Mg2Mn3O8 in C2/m; r2SCAN+U; Mg-site Vzz 1.14 ×10²¹ V/m²; quadrupole asymmetry parameter for magnesium 0.86; magnitude of the Mg quadrupole coupling constant 5.49 MHz; highest zero-field quadrupole resonance frequency of the Mg nuclei 1.49 MHz
CuMgZn2S4 in I-42m; r²SCAN; S-site Vzz -3.79 ×10²¹ V/m²; quadrupole asymmetry parameter for sulfur 0.11; magnitude of the S quadrupole coupling constant 6.36 MHz; highest zero-field quadrupole resonance frequency of the S nuclei 3.19 MHz
TaRhPd6 in I4/mmm; r²SCAN; Ta-site Vzz -2.20 ×10²¹ V/m²; quadrupole asymmetry parameter for tantalum 0.00; magnitude of the Ta quadrupole coupling constant 169 MHz; highest zero-field quadrupole resonance frequency of the Ta nuclei 36.1 MHz; Rh-site Vzz -3.90 ×10²¹ V/m²; quadrupole asymmetry parameter for rhodium 0.00
C9H7ClN2O2 in P-1; r2SCAN+rVV10; Cl-site Vzz 35.3 ×10²¹ V/m²; quadrupole asymmetry parameter for chlorine 0.10; magnitude of the Cl quadrupole coupling constant 69.8 MHz; highest zero-field quadrupole resonance frequency of the Cl nuclei 34.9 MHz